Simulation summary

Within DFT (r2SCAN), PdBaAsO6 in P312 is found to have a spin wave stiffness D of 276 meV Å² and a micromagnetic exchange constant of 0.85 pJ/m.

Within DFT (r2SCAN), Al3RuZr2 in P6_3/mmc is found to have a spin wave stiffness D of 495 meV Å² and a micromagnetic exchange constant of 1.0 pJ/m.

Within DFT (r2SCAN), FeBaF6 in R-3m is found to have a spin wave stiffness D of 139 meV Å² and a micromagnetic exchange constant of 2.0 pJ/m.

RbCr5Se8 in C2/m was studied in DFT (r2SCAN), where its spin wave stiffness D equals 64 meV Å² and its micromagnetic exchange constant equals 1.2 pJ/m.